Simulation summary

the scandium copper germanide ScCuGe [P-62m] (r2SCAN structure) was studied in LAK + Boltzmann transport with a constant mean free path (remark: not checked against measurements), where its transverse ordinary magnetoresistance Δρ/ρ_0 (three-axis mean, B × mean free path = 100 T·nm) equals 1.1 %, its transverse ordinary magnetoresistance Δρ/ρ_0 (three-axis mean, B × mean free path = 1000 T·nm) equals 59 %, its longitudinal orbital MR (three-axis average, field × mean free path = 100 T nm) equals 0.34 % and its longitudinal orbital MR (three-axis average, field × mean free path = 1000 T nm) equals 10 %. Within harmonic transition-state theory on optB88-vdW//rev-vdW-DF2, the dissociation of adsorbed AlH3(N(CH3)3) into adsorbed AlH3 and adsorbed N(CH3)3 on Rh(111) (remark: the same calculation in rev-vdW-DF2 missed its lab check on barriers; it probably has a faster way to split) is found to have a log10 of the forward rate coefficient in s⁻¹ at 200 °C of -1.2, a log10 of the forward rate coefficient in s⁻¹ at 300 °C of 1.3, a log10 of the forward rate coefficient in s⁻¹ at 400 °C of 3.1, a log10 of the reverse rate constant in s⁻¹ at 300 °C, per site at unit coverages of 3.4 and a log₁₀ of the surface reaction probability per collision from the gas phase at 300 °C of 0.0. An I atom (bonded to In; one of 3 alike) of gaseous indium triiodide (InI3) (isolated molecule) was studied in r2SCAN ΔSCF on r2SCAN+rVV10 geometries (remark: its lab check passed, but lacked some of these elements), where its vacuum-referenced I 3d5/2 core-level binding energy calibrated against one experimental peak equals 626.33 eV, its I 3d5/2 XPS chemical shift referenced to the I atom bonded to H in the free HI molecule equals -1.23 eV, its I 3d5/2 binding-energy shift excluding final-state relaxation, relative to I bound to H in gaseous HI equals 0.03 eV and its I 3d5/2 core-level shift minus its initial-state part, relative to I bonded to H in gas-phase HI equals -1.26 eV. Within r2SCAN+rVV10, AlN (wurtzite) ((0001) film at 0% biaxial strain, uniform polarization reversal through the layered hexagonal structure) is found to have a spontaneous polarization P_s (half the switched charge along c) of 134.9 μC cm⁻², a mean anion displacement relative to the cations of 1.176 angstrom and a path-averaged effective charge of an anion of -2.97 e. The reaction pyrrole → NC4H4* + H* (by N-H scission) on bare Cu(111) (0.88 nm² cell) was studied in optB88-vdW//r2SCAN+rVV10 (remark: r2SCAN+rVV10 missed its lab check on barriers), where its activation energy from the adsorbed state equals 1.34 eV and its energy of the transition state with respect to the separated reactants equals 0.64 eV. Within RPBE on rescaled rev-vdW-DF2 geometries, one Mn dopant at a first-layer Al lattice site of the Al(111) slab (remark: the same calculation in rev-vdW-DF2 missed its lab check on pure metals) is found to have a substitution energy relative to an isolated Mn atom and bulk Al of -3.39 eV and an energy of the impurity at this site relative to the same kind of site 4.7 Å deep (negative means more stable here) of 0.29 eV. Within r2SCAN+rVV10, Ni interstitial within a freestanding 2H-MoS2 monolayer (remark: the same atoms are lower as another defect; not checked against measurements) is found to have a binding energy of the free neutral atom to the sheet (positive if bound) of -1.68 eV. Within one-shot HSE06 on r2SCAN+rVV10 orbitals and geometries, a free-standing (100) film of 6 cation layers cut from monoclinic (P21/c) ZrO2 (with 2 × (O replaced by NH) on each face per 28 Å² cell) (remark: not checked against measurements; sensitive to the arrangement of H; the k-mesh can miss a band edge) is found to have an electron affinity (EA) based on the bulk conduction band edge, averaged over the top and bottom surfaces of 1.58 eV. Within optB88-vdW//r2SCAN+rVV10, the reaction HfCpCl3 → Hf(C5H5)Cl2* + Cl* (HfCpCl3 = trichloro(cyclopentadienyl)hafnium) at a full inhibitor layer of bis(dimethylamino)dimethylsilane (bound by SiMe2(NMe2)2 → SiC6H17N2* + ½ H2; 1.9 per nm²), less one molecule per cell, on bare Ru(0001) (1.57 nm² cell) (remark: not checked against measurements) is found to have an energy of the transition state with respect to the separated reactants of -1.87 eV, an activation energy from the adsorbed state of 0.14 eV, a shift of the transition-state energy by the inhibitor, inhibited less uninhibited surface, each at its best site of 0.42 eV and an energy of the adsorbed products relative to the separated reactants of -2.11 eV. Within DFT-r2SCAN, an extra O atom in amorphous W4N (mean over cells) (remark: not checked against measurements; a learned potential made the glass) is found to have a zero-point correction to the activation energy of permeation (from triplet O2 gas) of 0.02 eV. Within CCSD(T)//ωB97X-D3(BJ), the reaction CHF2OCH3(g) + e⁻ → CHF2⁻(g) + OCH3(g) (parent molecule: difluoromethyl methyl ether) (remark: not checked against measurements) is found to have a thermochemical onset at 0 K of 3.64 eV. Mo(CH3C(CH2)(CH3)N)((CH3)3CN)(ads) → Mo((CH3)3CN)(ads) + CH3C(CH2)(CH3)N(ads) on Mo(111) was studied in optB88-vdW//rev-vdW-DF2 (remark: this method puts whole depositions too far uphill), where its Δ_rE for separately adsorbed species equals 0.71 eV.